DFT results

ordered ZnSe0.25S0.75 [#215], Si at the S position (Si_S), alloy with ordered site occupancies by DD-RSH-CAM => distance from the Si atom to its nearest neighbour, S (charge +4) 2.26 Å, displacement of the Si atom from the lattice site (charge +4) 2.01 Å, distance from the Si atom to its nearest neighbour, S (charge +2) 2.24 Å, displacement of the Si atom from the lattice site (charge +2) 1.34 Å, distance from the Si atom to its nearest neighbour, Zn (charge +1) 2.49 Å, displacement of the Si atom from the lattice site (charge +1) 0.13 Å
stibnite antimony trisulfide, Si interstitial defect (Si_i) by HSE06 => distance from the Si atom to its nearest neighbour, S (charge +4) 2.08 Å, distance from the Si atom to its nearest neighbour, S (charge +2) 2.10 Å, distance from the Si atom to its nearest neighbour, S (charge 0) 2.11 Å